At the r2SCAN+rVV10 level, TlScSn2Br8 (space group P-1, triclinic) shows a calculated band gap of 2.6 eV.

At the r²SCAN level, AgCdF6 (space group P-1, triclinic) shows a formation energy from the elements of -1.5 eV/atom.

According to r2SCAN+rVV10, Y6Te5S (space group C2/m, monoclinic) has a formation energy from the elements of -1.7 eV/atom.

According to r²SCAN, Eu2TmTaO6 (space group C2/m, monoclinic) has a NN Ta–O separation of 2.00 angstrom, a NN Tm–O separation of 2.19 angstrom and a NN Eu–O separation of 2.47 angstrom.

At the r²SCAN level, Ba2Mg4ZnIn3 (space group P-4m2, tetragonal) shows an In 5p electron count per atom (filled states) of 3.5 and an indium 5p band centre (filled states only, Fermi level at zero) of -1.41 eV.

At the r²SCAN level, Pt6SnBi (space group P4/mmm, tetragonal) shows a shear modulus of 37.3 GPa, a modulus of elasticity in tension of 105 GPa, a Poisson ratio of 0.41, a crystal density of 18.3 g/cm³, an inverse volume compressibility of 196 GPa and a universal elastic anisotropy index of 0.09.

According to r2SCAN+rVV10, HgCdSe2 (space group Cm) has an average Bader charge of Hg of 0.44 e, an average Bader charge of Cd of 0.81 e and an average Bader charge of Se of -0.63 e.

At the r2SCAN+rVV10 level, La4Sb2PS (space group P2/m) shows an unscreened Drude plasma energy of 3.11 eV, a lowest bare plasma energy over all polarisations of 3.05 eV, a lowest plasmon frequency of 0.88 eV, a transparency bandwidth above the plasmon resonance of 0.12 eV, a solar energy absorption of an opaque layer of 65 % and a visible light transmittance of a 10 nm film of 47 %.

According to r²SCAN, Sc3CuO (space group Pm-3m) (remark: metallic, and in good metals electrons carry most of the heat) has a Pugh's ductility index (B/G) of 1.50, a longitudinal sound velocity of 6.90 km s⁻¹, a S-wave velocity VS of 4.10 km s⁻¹, an average elastic wave velocity vm of 4.54 km s⁻¹, a Debye temp. of 535 K and a κL,min of 1.3 W/(m K).

According to r²SCAN, Rb4NaMg3F12 (space group Im-3m, cubic) has a F 2p contribution to N(EF) in states per eV per F atom of 1.08.

At the r2SCAN+rVV10 level, CdSnAsP (space group I212121, orthorhombic) shows a mean atoms-in-molecules (AIM) basin volume for Cd of 22.5 Å3, a mean atoms-in-molecules (AIM) basin volume for Sn of 23.7 Å3, a mean atoms-in-molecules (AIM) basin volume for As of 31.0 Å3 and a mean atoms-in-molecules (AIM) basin volume for P of 28.9 Å3.

According to r2SCAN+rVV10, La4YSe5 (space group I4/m, tetragonal) has an imaginary part of the dielectric constant due to interband transitions at 0.5 eV of 19, an imaginary part of the dielectric constant due to interband transitions at 0.75 eV of 6.5, an imaginary part of the dielectric constant due to interband transitions at 1 eV of 3.4, an imaginary part of the dielectric constant due to interband transitions at 1.25 eV of 2.6, an imaginary part of the dielectric constant due to interband transitions at 1.5 eV of 2.4 and an imaginary part of the dielectric constant due to interband transitions at 2 eV of 2.3.